## surface reaction AlH<sub>2</sub>(CH<sub>2</sub>CHCH<sub>2</sub>)_ads → AlH<sub>2</sub>_ads + CH<sub>2</sub>CHCH<sub>2</sub>_ads at the Al/Co-terminated (110) surface of CoAl
harmonic transition-state theory on r2SCAN+rVV10//rev-vdW-DF2 results
remark: the same calculation in rev-vdW-DF2 missed its lab check on barriers; the slab's lower magnetic state isn't used
log10 of the forward rate constant in s⁻¹ (200 °C): 5.2
log10 of the forward rate constant in s⁻¹ (300 °C): 6.2
log10 of the forward rate constant in s⁻¹ (400 °C): 6.8
log10 of the backward rate constant in s⁻¹ (300 °C, per site at unit coverages): 5.4
log10 of the reaction probability per collision from the gas (300 °C): 0.0